DFT results

formula, symmetry, system, functional, remark, result
"SiO2/4H-SiC (polar faces, model 4)", -, C atom (bonded to 1 H at 1.09 Å and 3 C at 1.64 Å; 0.9 Å into the 4H-SiC from the interface at the Si face (0001) of 4H-SiC) in a stack, r2SCAN ΔSCF on HSE06 geometries, atoms' shifts narrowly missed their lab check; one small model of the interface, "C 1s core-electron binding energy shift (ΔCEBE), with the 4H-SiC interior average set to zero 2.78 eV"
Si–N bond cleavage in SiH2(NH2)–NHSiH3 (cluster model of H-rich nitride or polysilazane) by HF in aqueous solution, -, "with 3 extra explicit water molecules and 1 M etchant, via an associative route other than the lowest route identified", DLPNO-CCSD(T)/CBS//B3LYP-D4 plus ωB97M-V/SMD solvation, this method missed its lab check; ωB97M-V's Si-N barriers are far below those from measured etch rates, "effective activation Gibbs energy at 25 °C (maximum rise above the lowest preceding minimum, reactants included) 82.4 kJ/mol"
the gas-phase protolysis B(CH3)3 + HCl → BCl(CH3)2 + CH4, -, -, transition-state theory with Eckart tunneling on CCSD(T)//ωB97X-D3(BJ), the same calculation in ωB97M-V missed its lab check on rates, log10(k_∞/cm³ molecule⁻¹ s⁻¹) at 100 °C -25.3; log10(k_∞/cm³ molecule⁻¹ s⁻¹) at 200 °C -22.8; log10(k_∞/cm³ molecule⁻¹ s⁻¹) at 300 °C -21.1; log10(k_∞/cm³ molecule⁻¹ s⁻¹) at 400 °C -19.8
gas-phase reaction PMe2(CF3) → PMe2 + CF3, -, -, PBE0-D3(BJ), -, "P-L bond length in the reactant (L = leaving ligand, bound through C) 1.881 angstrom; total Wiberg-Mayer bond order to the dissociating ligand 0.89; compliance-based force constant of the bond that breaks 267 N/m; sum of Bader atomic charges over the leaving ligand in the reactant -0.63 e; vertical bond dissociation energy, electronic energy only 331 kJ/mol"
gaseous SbO2(OH)⁺, -, "doublet, cation of: hydroxodioxoantimony", ωB97X-D3(BJ), -, shortest central atom–ligand distance d(Sb–O) 1.768 angstrom; longest Sb–O distance from the central atom to a ligand 1.915 angstrom; minimum O-Sb-O angle 98 deg; largest angle subtended at Sb by two O atoms 133 deg
splitting of the cyclic adsorbate CH2CH2CHCHCH into adsorbed CpH and one hydrogen adatom on the silicon-terminated (110) facet of Mo3Si, -, -, rev-vdW-DF2, not checked against measurements, reaction energy for separately adsorbed reactants and products 0.28 eV
reaction AlH(hfac)* → Al(hfac)* + H* on Rh(111), -, hfac: hexafluoroacetylacetonate, rev-vdW-DF2, -, aluminum-hydrogen distance in the activated complex (bond being broken) 2.56 angstrom; magnitude of the TS imaginary frequency with the slab atoms held fixed 348 cm⁻¹; q_Bader(ads) at the TS 0.32 e; change in forward activation energy on including zero-point energy -0.04 eV
electron ionization of gaseous HfH3(SH) with neutral loss of HfH3 to leave SH⁺ and 2 free electrons, -, -, ωB97M-V//ωB97X-D3(BJ), not checked against measurements, thermochemical threshold at 0 K 14.72 eV
BeTe (beryllium telluride), #216, "coherent twin boundary on (111), rotation-type twin, boundary-to-boundary separation 36 Å", HSE06 on r2SCAN geometries, not checked against measurements; a shift away from the gap comes only from the repetition, theoretical narrowing of the energy gap E_g -0.039 eV; valence band maximum relative to that of the perfect crystal 0.010 eV; E_CBM − E_CBM(perfect crystal) 0.049 eV
sinoite (disilicon dinitride oxide), -, "Zn_Si, charge -1, spin 1/2, about C1 symmetry, nucleus: O with 2 Si at 1.62 to 1.63 Å, 2.71 Å from the atom with the most spin", r2SCAN on HSE06 geometries, -, nuclear quadrupole coupling constant of ¹⁷O -5.14 MHz; site spin magnetisation (Voronoi-cell integration) 0.024 electrons
"fluorinated monoclinic ZrO2(-111), with 18.0 F per nm²", -, "etch step *ZrF5 + HF(g) → *ZrF5-F + H (on 1 O) (HF splitting its H-F bond), simulation cell of 1.33 nm²", r2SCAN+rVV10, "the surface is metastable, as it has a lower form", Zr-F distance at the transition state (a bond that the reaction forms) 1.99 Å; fluorine–hydrogen separation in the transition state for the bond that breaks 1.46 angstrom
cadmium-doped wurtzite ZnO (8.33% of cation sites), -, "cell and ions relaxed to zero stress, single Zn44Cd4O48 SQS cell", r2SCAN+rVV10, -, "cell volume per cation 24.03 Å^3; c/a axial ratio 1.607; average internal cell parameter u, in units of c 0.3804"
rutile-type TiO2 with 1 Ge substituted for Ti per 8 formula units, -, "coherent epitaxial (101) film on IrO2 substrate, space group P-1, parent rutile axes, single-domain state at 0 K, strain held fixed", r2SCAN+rVV10 with PBEsol's Born charges and ε∞, this method missed its lab check; undoped rutile TiO2 comes out much too soft, smallest principal value of the zero-frequency dielectric tensor 111; intermediate principal value of the static permittivity tensor 142; largest eigenvalue of the static dielectric tensor 148
dissociation of adsorbed SiCl2I2 into SiCl2I* and I* on Si-terminated t-WSi2(112) (tetragonal), -, -, r2SCAN+rVV10//rev-vdW-DF2, not checked against measurements; an adsorbate has partly split, reaction energy for separately adsorbed reactants and products -0.88 eV
the gas-phase dissociative electron attachment e⁻ + Cu(NMe2) → Cu + NMe2⁻, -, -, CCSD(T)//ωB97X-D3(BJ), not checked against measurements, thermochemical threshold at 0 K 1.59 eV
AlN (aluminum nitride), -, "Si_N, charge +2, spin 3/2, about C3v symmetry, nucleus: N with 4 Al at 1.84 to 1.90 Å, 3.39 Å from the atom with the most spin, mean of 3 alike", DD-PBE0 on HSE06 geometries, -, isotropic ¹⁴N hfcc 2.05 MHz; ¹⁴N dipolar HFCC A_dip (A∥ = A_iso + 2A_dip) 0.84 MHz; quadrupolar coupling constant C_Q for nitrogen-14 0.18 MHz; site spin magnetisation (Voronoi-cell integration) 0.043 electrons